Calculated properties

Calculations on CuCl₃ (C2/m) with PBEsol+DMFT (remark: not the ground state) yield a maximum PM-phase persistent d-shell moment of 0.065 Bohr magnetons, a largest equal-time local magnetic moment of any d shell of 0.501 Bohr magnetons and a quasiparticle mass enhancement of 1.023.
Calculations on ordered NiSn₁.₂₅Ge₀.₇₅ (P4̄3m) with PBEsol+DMFT yield a maximum PM-phase persistent d-shell moment of 0.029 Bohr magnetons, a largest equal-time local magnetic moment of any d shell of 0.954 Bohr magnetons and a quasiparticle mass enhancement of 1.133.
Calculations on Cu₃CrTe₄ (P4̄3m) with PBEsol+DMFT yield a maximum PM-phase persistent d-shell moment of 1.927 Bohr magnetons, a largest equal-time local magnetic moment of any d shell of 2.748 Bohr magnetons and a quasiparticle mass enhancement of 3.179.
With PBEsol+DMFT, we obtain for TiZrSb₂O (C2/m) a maximum PM-phase persistent d-shell moment of 0.257 Bohr magnetons, a largest equal-time local magnetic moment of any d shell of 1.552 Bohr magnetons and a quasiparticle mass enhancement of 1.275.